First-principles data

## (110)-oriented aluminum with 6.7 × 10¹⁴ fluorine atoms/cm² added to its bare surface, recoil ejection of AlF from the surface, recoil of 4.446 eV along the outward normal given to the entire AlF group with the ligands it shares with neighbours, 7 Al–Al and 1 F–Al surface bonds, Al 3.85 Å beneath the top atom, cell area 0.90 nm², 0 K, one trajectory
r2SCAN molecular dynamics results
restoring force on the AlF group at t = 13.79 fs: 2.49 eV/Å
restoring force on the AlF group at t = 26.03 fs: 3.08 eV/Å
restoring force on the AlF group at t = 47 fs: 1.93 eV/Å
restoring force on the AlF group at t = 79.69 fs: 0.83 eV/Å
restoring force on the AlF group at t = 128.72 fs: -0.25 eV/Å
restoring force on the AlF group at t = 171.22 fs: 0.29 eV/Å

## reaction Hf(CpH)Cl* → HfCl* + CpH* on Hf/N-terminated HfN(100)
r2SCAN+rVV10//rev-vdW-DF2 results
remark: this method puts whole depositions too far uphill
reaction energy for separately adsorbed reactants and products: 0.85 eV